First-principles data

PBEsol on HSE06 geometries gives the V_{Ge}-C_{Ge} associate in diamond-cubic Ge (at the measured lattice, charge -2, spin 1, about Cs symmetry, nucleus: Ge with 4 Ge at 2.46 to 2.49 Å, 7.11 Å from the atom with the most spin, mean of 2 alike) (remark: the isotropic part lacks core polarization) a ⁷³Ge Fermi contact hyperfine interaction of -3.83 MHz and an anisotropic ⁷³Ge hyperfine coupling constant b (A∥ = a + 2b) of -0.95 MHz.